DFT results

- Sc4In3N7 (Imm2), C substituting for N (site 3 of 7), 1 in 14: r2SCAN+D3(BJ) (remark: doubtful: the moment doesn't fit the electron count, so bands are partly filled on this k-mesh) net spin moment of the cell 0.750 μB, largest spin moment on one atom 0.291 μB
- Sc2GaAlAs4 (Amm2): DFT-LDA (remark: doubtful: it includes the strain energy of another functional's geometry) energy of formation -0.52 eV/atom
- BaAl2S4 (P4/nbm, No. 125), (100) facet, 7.7-Å-thick slab: DFT (r2SCAN) ionization energy 6.54 eV
- BaCa2Au2 (I4/mmm), (100) surface, 9.6 Å film: DFT (PBEsol) surface energy 0.54 J/m2
- MgLaNi2As2 (C2/m, No. 12), point defect In_Mg, substituted fraction x = 1/4: hybrid DFT (HSE06) density of states within about 0.4 eV of the Fermi level 0.346 states/eV per atom
- Ni3Cu2 (R-3m), (10-11) surface, 6.4 Å film: DFT (PBEsol) mean distance to the nearest neighbour 2.398 Å, distance between the film's outermost nuclei 5.568 Å, shortest distance between two atoms 2.363 Å
- wolframite-type GaNbO4, (001) facet, 12.4-Å-thick slab: HISS+SOC ionization energy 8.59 eV
- Zr2AuAg (P4mm), neutral Zr-on-Au antisite, 32-atom cell, from the pure elements: PET-MAD-S 1.6 (machine-learned potential) defect formation energy 2.02 eV
- CdAt2, freestanding sheet: DFT (PBEsol) electron affinity 3.81 eV
- Ga2B3P5 (Imm2), Sn substituting for P (next to 1 B), 1 in 15: r2SCAN-L (remark: doubtful: it includes the strain energy of another functional's geometry) substitution energy 2.73 eV
- BaNiSe2O8 (R-3), neutral O interstitial, 36-atom cell: SOGGA11 net spin moment of the cell 6 μB, largest spin moment on one atom 1.628 μB
- T2-Ta5B2Si (I4/mcm, No. 140), point defect Si_B×, cell size N_atoms = 32: DFT (r2SCAN) mean outward shift of the defect site's first shell of neighbours 0.069 Å, largest shift of a host atom 0.093 Å